Calculations on a (211)-oriented A15 Nb3Si surface (space group Pm-3n) (top layer Nb, then NbSi) with r²SCAN yield a work function Φ of 3.78 eV. Calculations on a (101)-oriented Ge1 Mg1 Sr1 surface (space group Pnma) (top layer SrGe, then Sr) with r²SCAN yield a work function Φ of 2.41 eV. With r²SCAN, we obtain for a (001)-oriented Ge1 N1 Ta3 surface (space group Cmcm) (top layer Ta, then N) a work function Φ of 3.89 eV. Calculations on the (100) surface of Ta2Si (space group I4/mcm) (ending in half a plane of Si over Ta) with r²SCAN yield a work function Φ of 4.35 eV.